Calculated properties

Within HSE06, the complex formed by aluminum-site hafnium and aluminum-site silicon (Hf(Al)–Si(Al)) in theta-aluminum oxide (space group C2/m) (charge -1, spin 1/2, on the Al site with 4 O at a mean 1.77 Å and the Al site with 6 O at a mean 1.93 Å, about Cs symmetry, nucleus: Al with 6 O at 1.82 to 2.03 Å, 4.59 Å from the atom with the most spin) (remark: the isotropic part lacks core polarization) is found to have an isotropic ²⁷Al hyperfine coupling a of 42.1 MHz and an axial ²⁷Al hyperfine coupling b (A∥ = a + 2b) of 1.93 MHz.
The complex formed by aluminum-site germanium and aluminum-site titanium (Ge(Al)–Ti(Al)) in AlN (aluminum nitride) (charge +1, spin 1/2, about Cs symmetry, nucleus: Al with 4 N at 1.85 to 1.94 Å, 3.19 Å from the atom with the most spin, mean of 2 alike) was studied in PBEsol on HSE06 geometries (remark: the isotropic part lacks core polarization), where its isotropic ²⁷Al hyperfine coupling a equals 7.03 MHz and its axial ²⁷Al hyperfine coupling b (A∥ = a + 2b) equals 0.64 MHz.